DFT results

At the r²SCAN+rVV10//rev-vdW-DF2 level, the surface reaction of acac ligands with adsorbed N2H4 to adsorbed Hacac and NH2NH on Mo(110) (Hacac: acetylacetone (enol), acac: acetylacetonate) (remark: the same calculation in rev-vdW-DF2 missed its lab check; a lower minimum lies just before the saddle) shows a barrier height from the separately adsorbed reactants of 0.81 eV.

At the r²SCAN+rVV10//rev-vdW-DF2 level, the Langmuir–Hinshelwood step cyclo[C(C(C)(CH3))CHCHC(C)CHCH](a) + O(a) → cyclo[C(C(C)(CH3))CHCC(C)CHCH](a) + OH(a) over Ru(10-11) (remark: the same calculation in rev-vdW-DF2 missed its lab check) shows a barrier height from the separately adsorbed reactants of 1.68 eV.